First-principles data

## F substituting for one Co atom at a depth of 3.8 Å in Si-terminated CoSi$_{2}$(111), F relaxes off the site
BEEF-vdW on rescaled rev-vdW-DF2 geometries results
remark: the same calculation in rev-vdW-DF2 missed its lab check on pure metals; the thin clean slab is slightly more stable with its upper planes slid
energy to replace cobalt with fluorine, using ferromagnetic solid cobalt and gas-phase HF minus ½ H$_{2}$ as reservoirs: 2.78 eV

## Cu in place of one Al atom in the top plane of the Al-terminated RuAl(100) surface
BEEF-vdW on rescaled rev-vdW-DF2 geometries results
remark: the same calculation in rev-vdW-DF2 missed its lab check on pure metals
formation energy of substitutional Cu on the Al site (referenced to the elemental solids): 1.25 eV
energy of segregation from the corresponding site 5.8 Å deep to this site (negative if favorable): -1.11 eV

## one phosphorus atom replacing aluminum in the uppermost plane of the aluminum-terminated (001) face of theta-CuAl$_{2}$
BEEF-vdW on rescaled rev-vdW-DF2 geometries results
remark: the same calculation in rev-vdW-DF2 missed its lab check on pure metals
formation energy of substitutional P at the Al site relative to PH$_{3}$(g) − 3/2 H$_{2}$(g) and Al(s): -0.23 eV
energy of segregation from the corresponding site 4.7 Å deep to this site (negative if favorable): -0.74 eV

## one F-for-Si substitution 2.5 Å deep in tetragonal WSi$_{2}$(112) with Si termination
r²SCAN+rVV10 on rescaled rev-vdW-DF2 geometries results
remark: the same calculation in rev-vdW-DF2 missed its lab check on pure metals; metastable, as the impurity lies over 1 eV lower away from the site
substitutional formation energy E$_{f}$ (μ_F from gaseous HF minus 1/2 H$_{2}$, μ_Si from bulk solid Si): 3.33 eV
energy of segregation from the corresponding site 4.4 Å deep to this site (negative if favorable): -0.15 eV